Simulation summary

* FrAgS (Cmcm), (010) slab, 13.7 Å film: HSE12 ionization potential 4.3 eV
* VSn₂TaTe₈ (P2/m): PET-OMat-S (machine-learned potential) (remark: doubtful: it includes the strain energy of another functional's geometry) formation energy -0.2 eV/atom
* AuSn4Sb3 (Pmn21), (010) surface, 8.0 Å film: r2SCAN meta-GGA mean distance to the nearest neighbour 2.715 Å, distance between the film's outermost nuclei 5.541 Å, shortest distance between two atoms 2.632 Å
* Ba₂CaPbTi₄O₁₂ (Fmm2): MACE-MPA-0+D3(BJ) (machine-learned potential) formation energy -3.1 eV/atom
* Hf₆CuAs₂ (P6̄2m): DFT (PBEsol) (remark: without LO-TO splitting) highest zone-center phonon 228 cm-1
* Li₄OBr₂ (I4/mmm), (100) slab, 3.9 Å film: HSE06 hybrid DFT theoretical band gap 5.1 eV
* Fe₈Pt (I4/mmm), (100) slab, 8.6 Å film: HISS theoretical band gap 0.0 eV
* zinc thiogallate (P4̄2m), Cd-on-Zn substitution (Cd_{Zn}), 1 in 4: r2SCAN meta-GGA lattice constant a 5.202 Å, lattice constant c 5.478 Å, mean distance from the doped site to its 4 nearest neighbours 2.506 Å, change in volume per atom 2.244 %
* RaCdSbF (P4/nmm), neutral Cd on the Sb site (Cd_{Sb}), 32-atom cell: r2SCAN meta-GGA (remark: doubtful) net spin moment of the cell 1 μB, largest spin moment on one atom 0.167 μB
* LaYIrGa, (010) film, about 10 Å thick (on the ordered crystal's own axes), with In for the outermost Ga: r2SCAN meta-GGA theoretical band gap 0.0 eV
* Mg₅Pd₄In₄ (P1̄), neutral Mg on the In site (Mg_{In}), 26-atom cell: HSE06 hybrid DFT (remark: doubtful) density of states within about 0.4 eV of the Fermi level 0.223 states/eV per atom
* Pb3S2I2, (110) film, about 12 Å thick (on the ordered crystal's own axes), with Ge for the outermost Pb: HSE06 hybrid DFT ionization potential 6.1 eV
* Rb₂MnBr₄ (I4/mmm), Sr-on-Rb substitution (Sr_{Rb}), 1 in 8: r2SCAN meta-GGA lattice constant a 5.271 Å, lattice constant c 17.11 Å, mean distance from the doped site to its 9 nearest neighbours 3.359 Å, change in volume per atom -1.563 %
* Na3Li3Zn2NiO6 (P31m): PBEsol+SOC density of states within about 0.4 eV of the Fermi level 0.254 states/eV per atom, largest spin moment on one atom 1.441 μB, largest orbital moment on one atom, in size 0.365 μB
* Cs₂Rb₂AgAuP₂ (C2): HSE06 hybrid DFT elastic Debye temperature 122.1 K
* CsTiTeSe (Cc): r2SCAN meta-GGA (remark: doubtful) electron effective mass 1.83 m_e
* Hf₃Rh₂In₃ (P31m), neutral Rh on the Hf site (Rh_{Hf}), 48-atom cell: DFT (PBEsol) density of states within about 0.4 eV of the Fermi level 0.476 states/eV per atom
* SrNi₂Si (Pmmn): PET-OMat-S (machine-learned potential) bulk modulus 67 GPa
* WMo₄S₁₀ (Cm): r2SCAN+D3(BJ) (remark: doubtful) electron effective mass 0.67 m_e
* Ca2In8Sn (Cmmm), Pb substituting for In (site 3 of 3), 1 in 24: DFT-LDA (remark: doubtful: it includes the strain energy of another functional's geometry) substitution energy 0.1 eV
* Ce₂Si₇ (Cmmm), Sn-on-Si substitution (Sn_{Si}) (4-fold site), 1 in 28: HSE06 hybrid DFT density of states within about 0.4 eV of the Fermi level 0.562 states/eV per atom
* RbCaH3 (Pm-3m): HSE06 hybrid DFT lattice constant a 4.529 Å, density 2.298 g/cm³, mean distance to the nearest neighbour 2.452 Å, mean distance from Rb to its 12 nearest neighbours 3.203 Å [experiment: a = 4.547 Å (cubic perovskite, 298 K, XRD)]
* Y₅Bi₄Te (I4/m), (100) slab, 9.8 Å film: DFT (PBEsol) (remark: doubtful) density of states within about 0.2 eV of the Fermi level 0.338 states/eV per atom
* Ni₈Zr₇Ti (I4/mmm): SevenNet-l3i5 (machine-learned potential) highest zone-centre vibration of the computed cell 221.4 cm⁻¹, energy of mixing from NiTi and NiZr in the I4/mmm structure 18.54 meV/atom
* L12 TiRh₃: vdW-DF3-opt1 density of states within about 0.4 eV of the Fermi level 0.914 states/eV per atom
* AgInSn₂ (P4/mmm), Cd-on-Ag substitution (Cd_{Ag}), 1 in 9: r2SCAN meta-GGA mean distance from the doped site to its 12 nearest neighbours 3.197 Å
* ZrTa₂MoS₈ (Pmm2): r2SCAN+D3(BJ) lattice constant a 3.336 Å, lattice constant b 12.28 Å, lattice constant c 5.820 Å, density 5.610 g/cm³, mean distance to the nearest neighbour 2.456 Å, mean distance from Ta to its 6 nearest neighbours 2.466 Å
* GeSiC (Cm), (010) slab, 6.6 Å film: r2SCAN meta-GGA theoretical band gap 0.0 eV
* Hf3Zr2Mn (Cmmm), (100) surface, 4.9 Å film: rev-vdW-DF2 density of states within about 0.2 eV of the Fermi level 1.256 states/eV per atom
* Ta₄CdRh₁₁ (P4/mmm), middle pair: r2SCAN+SOC density of states within about 0.4 eV of the Fermi level 0.570 states/eV per atom
* triiron aluminide (P6₃/mmc), (101̄0) slab, 8.8 Å film: DFT (PBEsol) density of states within about 0.2 eV of the Fermi level 1.066 states/eV per atom, spin polarisation near the Fermi level -6.46 %, largest spin moment on one atom 2.286 μB
* CsCl-type RhIn (Pm3̄m), Bi-on-Rh substitution (Bi_{Rh}), 1 in 16: TM density of states within about 0.4 eV of the Fermi level 0.520 states/eV per atom